First-principles data

We ran r2SCANh on BiScO4 in P2/c and found that its electronic permittivity is 4.90, its lowest optical vibration at Γ is 120 cm⁻¹ and its highest vibration at Γ, with the longitudinal shift is 718 cm⁻¹.
When Y6CN2 (100) in C2/m is calculated with r2SCAN meta-GGA, the surface energy is 1.01 J/m2.
We ran r2SCAN meta-GGA on Mg5SeS4 in I4/mmm and found that its net magnetic moment is 0.00 μB/atom.
When Mg2SbN in P63/mmc is calculated with r2SCAN+rVV10, the density is 4.63 g/cm³, the energy above competing phases is 29 meV/atom, the cohesive energy is 3.50 eV/atom and the states at Fermi level is 0.10 per eV per atom.
When La4PdCu3 in Pmm2 is calculated with r2SCAN meta-GGA (remark: the magnetic order is undecided), the largest atomic moment is 0.06 μB, the magnetisation is 0.02 T and the size of the spin polarisation at Fermi level is 1 %.
We ran r2SCAN+U on Sr2MnMoO6 in P21/c and found that its free path beyond which half of the heat is carried at 300 K by the Boltzmann equation in r2SCAN+U is 20.8 nm, its share of the heat-carrying phonons' scattering that is by four-phonon collisions at 300 K by the Boltzmann equation in r2SCAN+U is 11.9 % and its rise in the lattice thermal conductivity in r2SCAN+U at 300 K with one isotope of each element is 0.2 %.
When B20-type manganese monogermanide is calculated with r2SCAN+DMFT at 600 K with a fixed double counting, the resistivity's change with a tenth of the assumed scattering rate is 1 %, the paramagnet's power factor at 600 K by DMFT is 0.0 μW/(cm K²) and the electrons' thermal conductivity at 600 K by DMFT is 6.42 W/(m K).
When Sn3S2Br2 in C2/m is calculated with r2SCAN+rVV10, the density is 4.86 g/cm³, the energy above competing phases is 40 meV/atom and the cohesive energy is 3.40 eV/atom.
We ran AMSET without the carriers' screening of phonons (r2SCAN's bands fitted to HSE06's, with spin-orbit coupling) on Li2SnS3 in C2/c and found that its mobility of holes at 600 K by AMSET is 3 cm²/(V s), its peak power factor with holes at 600 K by AMSET is 9.2 μW/(cm K²), its Seebeck coefficient with 10¹⁹ holes per cm³ at 600 K by AMSET is 536 μV/K, its peak figure of merit with holes at 600 K for an assumed lattice is 0.45, its mobility of holes at 600 K by AMSET along the second-best axis is 4 cm²/(V s) and its rate at which polar phonons scatter holes in the pure crystal at 600 K is 427.2 per ps.
When SrZn2O3 in Cmc21 is calculated with HSE06 hybrid DFT, the formation energy is -1.94 eV/atom.
When SrZnAsF in P4/nmm is calculated with r2SCAN+rVV10, the bulk modulus is 63 GPa.
When Hg5Se4S in P3m1 is calculated with r2SCAN+rVV10, the shear modulus is 12 GPa and the Young's modulus is 34 GPa.
We ran HSE06 hybrid DFT on Ca2RuH6 in Fm-3m (temperature: 300) and found that its lattice thermal conductivity in its best direction at 300 K by the Boltzmann equation in HSE06 is 17.03 W/(m K), its mean lattice thermal conductivity with one isotope of each element at 300 K by the Boltzmann equation in HSE06 is 18.88 W/(m K), its share of the heat-carrying phonons' scattering that is by four-phonon collisions at 300 K by the Boltzmann equation in HSE06 is 15.7 %, its free path beyond which half of the heat is carried at 300 K by the Boltzmann equation in HSE06 is 44.8 nm, its lattice thermal conductivity along a at 300 K by the Boltzmann equation in HSE06 is 17.03 W/(m K) and its lattice thermal conductivity along b at 300 K by the Boltzmann equation in HSE06 is 17.03 W/(m K).
When MgTaN2 in R-3m is calculated with G0W0@r2SCAN, the lifetime of electrons at 2 eV by G0W0 is 2.2 fs, the inelastic mean free path of electrons at 2 eV by G0W0 is 1.64 nm and the inelastic mean free path of electrons at 5 eV by G0W0 is 1.3 nm.
We ran r2SCAN, with independent particles on bcc Fe in Im-3m and found that its film's extinction coefficient k at 193 nm is 1.56, its film's refractive index n at 193 nm is 0.81 and its thickness for an optical density of 3 at 193 nm is 74 nm.
We ran r2SCAN, with independent particles on PuNiIn5 in P4/mmm and found that its film's extinction coefficient k at 193 nm is 2.17, its film's refractive index n at 193 nm is 0.96 and its thickness for an optical density of 3 at 193 nm is 52 nm.
When Ac3N2 in R-3m is calculated with r2SCAN meta-GGA, the density is 8.96 g/cm³, the energy above competing phases is 32 meV/atom, the cohesive energy is 5.03 eV/atom and the states at Fermi level is 0.64 per eV per atom.
When rhombohedral dysprosium oxyfluoride is calculated with r2SCANh, the electronic permittivity is 3.15, the lowest optical vibration at Γ is 105 cm⁻¹ and the highest vibration at Γ, with the longitudinal shift is 593 cm⁻¹.
When CaGa2As2 (210) in P2/m is calculated with r2SCAN meta-GGA, the surface energy is 0.52 J/m2.
We ran r2SCAN meta-GGA on Ag2HgGeSe3S (010) in P1 and found that its surface energy is 0.25 J/m2.
We ran PBE0 on Sr3Al2O6 in I4/mmm and found that its calculated band gap is 4.41 eV. When Sr3Al2O6 (Pa-3) is measured, the band gap is 6.3 eV.
When NbS2BrCl in P-1 is calculated with r2SCAN+rVV10, the formation energy is -1.15 eV/atom.
When Zr4TaN4 in I4/m is calculated with r2SCAN+rVV10, the volume is 12.9 Å³/atom.
We ran AMSET without the carriers' screening of phonons (r2SCAN's bands fitted to HSE06's, with spin-orbit coupling) on AgZnInTe3 in Cm and found that its mobility of electrons at 600 K by AMSET is 381 cm²/(V s), its Seebeck coefficient with 10¹⁹ electrons per cm³ at 600 K by AMSET is -128 μV/K, its mobility of electrons at 600 K by AMSET along the second-best axis is 388 cm²/(V s), its rate at which polar phonons scatter electrons in the pure crystal at 600 K is 36.1 per ps, its share of polar phonons in the pure crystal's scattering of electrons at 600 K is 94 % and its conductivity with 10¹⁹ electrons per cm³ at 600 K by AMSET is 357 S/cm.
We ran the Bethe-Salpeter equation (on r2SCAN's bands) on CeMg(PO4)2 in I-4m2 and found that its binding energy of the lowest singlet exciton by the Bethe-Salpeter equation is 1.179 eV, its height of the lowest singlet exciton above the lowest triplet is 98.7 meV, its best-polarised oscillator strength of the first bright exciton is 0.5 per nm³, its total oscillator strength of the first bright exciton is 0.17 per nm³, its separation of the lowest singlet from the first that isn't dark is 0.000 meV and its height of the first bright exciton above the lowest singlet is 0.000 meV.
We ran r2SCAN meta-GGA on Hf2Pd2Au in Cmcm and found that its formation energy is -0.72 eV/atom.
We ran r2SCAN meta-GGA on Sc4Pt3Ga in R-3m and found that its shear modulus is 41 GPa and its Young's modulus is 111 GPa.
We ran r2SCAN meta-GGA on PbSc2S4 in Pnma and found that its calculated band gap is 1.91 eV.
When Ag2CdSnTe4 in I-42m is calculated with r2SCAN meta-GGA, the volume is 34.0 Å³/atom.
When Nb4Pd5 (411) in I4/mmm is calculated with r2SCAN meta-GGA, the work function is 4.40 eV.
We ran r2SCAN+rVV10 on CdZnTe2 in R3m and found that its volume is 31.5 Å³/atom.
We ran r2SCAN+rVV10 on Sc2Te in Pnma and found that its ratio of the second-greatest to the greatest of the three principal plasma energies is 0.53, its share of sunlight that a flat surface absorbs is 54 %, its transmittance of daylight through a film 10 nm thick is 40 %, its plasmonic quality −ε1/ε2 at 633 nm is 0.00, its reflectance at 633 nm is 44 % and its contrast of the reflectance between polarisations at 633 nm is 6 points.